Task: estimate the LDA result for L12 Fe3Ni.
Answer: near-Fermi-level density of states (DOS, window half-width ≈ 0.4 eV) 1.618 states/eV per atom, spin polarization around the Fermi energy 19.16 % and largest atomic spin magnetic moment 1.663 μB

Task: estimate the r2SCAN result for rhombohedral AsC8Si9 in R3m (far configuration).
Answer: length of lattice vector a 9.509 Å, cell parameter along the c axis 15.49 Å and minimum As–As separation 5.063 Å

Q: What does optB86b-vdW give for an atomically thin sheet of brucite H2MgO2 in P-3m1 (3-layer stack)?
A: The valence band maximum below the vacuum level is 4.60 eV.

Q: What does PBEsol give for the (10-11) surface plane of rhombohedral Mo2N (dimolybdenum nitride) in R-3m (thickness t = 12.3 Å)?
A: The mean NN distance is 2.095 Å, the separation of the film's two opposite outermost atomic planes is 10.55 Å and the shortest interatomic distance is 2.040 Å.

Task: estimate the HSE06 result for an atomically thin sheet of trigonal ordered InSe0.5S0.5 in P3m1 (3-layer stack).
Answer: calculated energy band gap 1.74 eV

Task: estimate the HSE06 result for an atomically thin sheet of rhombohedral GaInSSe in R3m (thickness 1 layer) (remark: doubtful).
Answer: valence band maximum below the vacuum level 6.36 eV

Q: What does SevenNet-l3i5 (machine-learned potential) give for hexagonal AgMgY in P-62m (remark: doubtful: it relaxed to a cell whose proportions differ from the given one's by over 8%)?
A: The heat of formation is -0.13 eV/atom.

Q: What does r2SCAN give for a tin atom occupying a boron lattice site (Sn(B)) in a sheet of BN (boron nitride) (sublattice concentration 1/16) (remark: doubtful)?
A: The E_vac − E_CBM is 4.51 eV.

Q: What does PBE give for a palladium atom occupying a cobalt lattice site (Pd(Co)) (site 1 of 2) in monoclinic Co4RuSi10 in C2/m (sublattice concentration 1/8)?
A: The ΔE_sub is 0.55 eV.

Q: What does PBEsol give for a neutral Sc vacancy (3-fold site) in Sr2Sc2CAs2 in P-6m2 (28-atom cell, from the pure elements) (remark: doubtful: the cell, or its vacuum, may be too small for this result)?
A: The formation energy E_f is 0.68 eV.

Q: What does PET-MAD-S 1.6 (machine-learned potential) give for monoclinic ordered MoS1.5Se0.5 in Cm (remark: doubtful: it includes the strain energy of another functional's geometry)?
A: The heat of formation is -0.94 eV/atom.

Task: estimate the r2SCAN result for the (1 1 0) surface plane of cubic AlN (aluminium nitride) in F-43m (thickness t = 9.3 Å).
Answer: E_vac − E_CBM 2.80 eV
In experiments on AlN (phase not stated), the electron affinity is 1.9 eV (clean surface, approximate).